ωB97M-V//r2SCAN+rVV10 gives C2H6 adsorbed on amorphous HfO2 with 6.7 F per nm² (coverage 0.84 per nm², intact) (remark: not checked against measurements; one small patch, and a learned potential made the glass; the surface is metastable, as it has a lower form) an adsorption energy E_ads (negative = exothermic) of -0.51 eV.
r2SCAN molecular dynamics gives one impact of a neutral 25 eV Ar atom on clean (100) surface of copper (normal incidence, impact line 0.95 Å from one top Cu atom and 1.75 Å from another top Cu atom, slab at 0 K, at peak force on the projectile) (remark: one trajectory, not a mean) a projectile force F_proj of 40.0 eV/Å, a separation between the projectile and its nearest Cu neighbour of 1.50 Å, a projectile position along the inward surface normal, with the highest host atom as zero of -0.92 Å and a kinetic energy of the projectile of 9.41 eV.